DFT results

According to r²SCAN on HSE06 geometries, boron on the gallium site paired with manganese on the gallium site in GaN (charge +2, spin 1, about Cs symmetry, nucleus: Ga with 4 N at 1.93 to 2.03 Å, 3.19 Å from the atom with the most spin, mean of 2 alike) (remark: the isotropic part lacks core polarization; in a test radical the isotropic part was over 25% off the all-electron value) has an isotropic ⁶⁹Ga hyperfine coupling a of 30.0 MHz and an axial ⁶⁹Ga hyperfine coupling b (A∥ = a + 2b) of 2.29 MHz.